Calculated properties

indium gallium oxide (amorphous, 3 In per 1 Ga), In atom (bonded to 5 O; to 6 O without the defect; 3.02 Å from the defect) at an O vacancy (charge 0; the missing O was bonded to 4 In; nearest metals In at 1.9 Å, In at 2.1 Å, In at 2.3 Å, In at 3.0 Å and Ga at 3.2 Å) by r²SCAN (remark: not checked against measurements; a learned potential made the glass; it may ionize in a larger cell; with the core hole its sign may differ) -> In 1s XPS binding energy shift (initial-state approximation) referenced to the mean of all In sites in the defect-free film -0.04 eV, change in the atom's initial-state In 1s binding energy on introducing the defect 0.00 eV
amorphous Si3N4 (4.3 NH2 and 4.3 NH per nm²) with MoF6 chemisorbed at a surface N-H site as N-MoF5* after loss of HF, H2 adsorbed, in-plane cell area 1.16 nm² by HSE06-D3(BJ)//r2SCAN+rVV10 (remark: not checked against measurements; one patch of a glass that a learned potential made; the precursor's own reaction is doubtful; the slab has a lower form) -> non-dissociative adsorption energy (negative if bound) -0.10 eV
fluorinated monoclinic HfO2(-111), with 18.3 F per nm², reaction Hf* + F* + HNMe2(g) → Hf(NMe2)* + HF(g) at a top Hf atom (originally bonded to already come out onto the surface, 6.3 Å from its site, and has 6 F), in a rebuilt form of the surface, 1.31 nm² cell by ωB97M-V//r2SCAN+rVV10 (remark: not checked against measurements; the surface has many rebuilt forms, and lower ones may exist; the surface is metastable, as it has a lower form) -> reaction energy ΔE for taking up the ligand 0.94 eV
tetragonal (P42/nmc) HfO2 co-doped with Gd on 12.5% and Ge on 6.25% of the cation sites, with compensating vacancies on 3.12% of the O sites, zero pressure, one Hf26Gd4Ge2O62 SQS by r²SCAN (remark: the same calculation in r2SCAN+rVV10 missed its lab check; the tetragonal cell is distorted, and is tetragonal only on average) -> average low-frequency dielectric constant at constant strain 33.9, lowest eigenvalue of the clamped static dielectric tensor 25.8, middle eigenvalue of the static dielectric tensor at fixed strain 33.8, maximum principal value of the clamped static dielectric tensor (constant strain) 42.1